DFT results

Ca<sub>3</sub>Cu<sub>2</sub>Mg (space group #123), +1% biaxial strain in the (100) plane, other dimensions held by r2SCAN -> mean distance to the closest neighbouring atom 3.147 Å, shortest Ca–neighbor distance in the first coordination shell 3.061 Å, maximum first-shell bond length around calcium 3.101 Å
As<sub>3</sub>Ga<sub>4</sub>In<sub>3</sub>P<sub>4</sub> (space group #160) by r2SCAN -> cell parameter a 4.054 Å, length of lattice vector c 69.84 Å, D<sub>calc</sub> 4.870 g cm⁻³, mean distance to the closest neighbouring atom 2.445 Å
SrHfNiAs₂ (space group I4̄m2, #119), cell parameters taken from SrTiNiAs₂ by PET-OMat-S (machine-learned potential) -> minimum optical phonon frequency ω<sub>min</sub> at the Γ point (imaginary modes negative) 89.63 cm-1
LaZrC (space group Pmmn) by PBEsol -> mean atomic volume 21.4 Å3/atom
ErSBr (space group Pmmn) by rVV10 -> D<sub>calc</sub> 5.371 g cm⁻³, mean distance to the closest neighbouring atom 2.752 Å, cell parameter along the b axis 5.375 Å, average Er-site bond length (6 nearest neighbors) 2.762 Å; vs experimental value: density = 5.39 g/cm³ (FeOCl type, X-ray density)
Cu6InSn (space group Fm-3m) by WC -> DOS near E<sub>F</sub> (about ±0.2 eV) 0.287 states/eV per atom
Mo<sub>2</sub>S<sub>3</sub>Se<sub>3</sub>Ti (space group #146) by HSEsol -> calculated E<sub>g</sub> 0.00 eV
NbV<sub>3</sub>W<sub>2</sub> (space group #156) by PBEsol -> bulk elastic modulus 232 GPa
Br<sub>2</sub>Cl<sub>4</sub>Cs<sub>2</sub>Te (space group #139) by PBEsol+D3 -> E<sub>f</sub> -1.66 eV/atom
Al<sub>2</sub>AsGaP<sub>2</sub> (space group #119), +1.5% biaxial strain in the (001) plane by mBEEF -> calculated minimum direct band gap 1.968 eV
Ca₂Zn₂SiGe (space group C2/m) by LDA (remark: doubtful: it includes the strain energy of another functional's geometry) -> E<sub>f</sub> -0.54 eV/atom
elpasolite AgBiBr<sub>6</sub>Cs<sub>2</sub> by PBEsol -> E<sub>f</sub> -1.26 eV/atom
GeMgS<sub>2</sub> (space group #166) by HSE06 -> calculated E<sub>g</sub> 1.52 eV
HgNa<sub>2</sub>Se<sub>2</sub> (space group #139), +1.6% biaxial strain in the (001) plane by evGW0@PBEsol -> calculated minimum direct band gap 3.177 eV
NbPdZn<sub>2</sub> (space group #123) by OFR2 (remark: doubtful: it relaxed to a cell whose proportions differ from the given one's by over 8%) -> DOS near E<sub>F</sub> (about ±0.2 eV) 0.400 states/eV per atom, average Fermi velocity 5.020 10⁵ m/s
Ga<sub>2</sub>Na<sub>2</sub>SSe<sub>3</sub> (space group #160) by optB86b-vdW -> calculated E<sub>g</sub> 0.00 eV